Calculated properties

tetragonal FeNi4 in I4/m, tetragonal
functional: HISS
remark: doubtful: it relaxed to a cell whose proportions differ from the given one's by over 8%
computed band gap: 0.00 eV

orthorhombic LuSeF in Cmcm, orthorhombic
functional: DD-RSH-CAM
computed band gap: 4.32 eV

monoclinic Ca4Au2AsP in P2/m, monoclinic
functional: HISS
computed band gap: 0.69 eV

orthorhombic ScAu4In in Cmmm, orthorhombic
functional: r2SCAN
computed band gap: 0.00 eV

Hf3Se4Te2 in P-3m1
functional: BEEF-vdW
computed band gap: 0.00 eV

tetragonal CaHfNbIr2 in I-4m2, tetragonal, constrained to the CaTiNbIr2 lattice
functional: HSE06
computed band gap: 0.00 eV

K3AuSe2 in R-3c
functional: PBEsol
computed band gap: 2.13 eV

orthorhombic Ti6HfNb2In3 in Cmmm, orthorhombic
functional: HSE06
computed band gap: 0.00 eV

HgZn4S5 in I-4
functional: DD-r2SCANH+SOC
computed band gap: 2.92 eV

2H-SiC in P63mc, +1% uniaxial strain along [11-20]
functional: SCAN
computed band gap: 2.64 eV
lab value: unstrained SiC (2H, P63mc): band gap = 3.2 eV

SrGaB2O6 in R-3, +1% biaxial strain in the (0001) plane
functional: MVS
computed band gap: 0.00 eV

rocksalt indium monoselenide, +1% uniaxial strain parallel to [001]
functional: rev-vdW-DF2
computed band gap: 0.00 eV
lab value: unstrained InSe (hexagonal): band gap = 1.32 eV (30 K)

tetragonal Cd3Pt4Hg in I4/mmm, tetragonal
functional: HSE12
computed band gap: 0.00 eV

monoclinic AuAlSe2 in C2/m, monoclinic
functional: WC
computed band gap: 0.97 eV

monoclinic CsRbLi3I5 in Cm, monoclinic
functional: RS-DDH+SOC
computed band gap: 5.62 eV

hexagonal CaScS2 in P63/mmc, hexagonal
functional: HSE06
computed band gap: 0.00 eV

Hf8Ag2CuNi in I4/mmm
functional: HSE06
computed band gap: 0.00 eV

inverse Heusler Fe2CoSi in F-43m, cubic, +1.5% biaxial strain parallel to (001)
functional: PBEsol+SOC
computed band gap: 0.00 eV

trigonal GaGeP in P3m1, trigonal
functional: HSE06
computed band gap: 1.43 eV

Pb2SrHf2O7 in I4/mmm
functional: PBEsol
computed band gap: 2.51 eV

SrSiF6 in R-3
functional: r2SCAN
computed band gap: 7.97 eV

triclinic VCr3Se3S3 in P1, triclinic
functional: evGW0@r2SCAN
remark: not the ground state
computed band gap: 0.94 eV

trigonal TiMoNi2Zn2 in P-3m1, trigonal
functional: HSE06
computed band gap: 0.00 eV

rhombohedral B7NAs6 in R3, rhombohedral
functional: r2SCAN+D3(BJ)-ATM
computed band gap: 1.79 eV